{"compound": "K₂NpO₆Tl₃", "space_group": "C2/m, No. 12", "method": "DFT (r2SCAN)", "energy of formation [eV per atom]": -1.82}
{"compound": "Cl₄FK₂V", "space_group": "P4/mmm, No. 123", "method": "hybrid DFT (HSE06)", "calculated band gap [eV]": 3.21}